formula	space group	case	functional	result
monoclinic TlLiBr<sub>2</sub>Cl<sub>2</sub>	Cm, #8	(1,1) superlattice	rev-vdW-DF2	mean distance from Cl to its 3 nearest neighbours 2.627 Å; mean distance from Br to its 3 nearest neighbours 2.793 Å
monoclinic SrSbO<sub>2</sub>Cl	P2<sub>1</sub>/m, #11	-	HSE06	mean distance from Cl to its 3 nearest neighbours 2.988 Å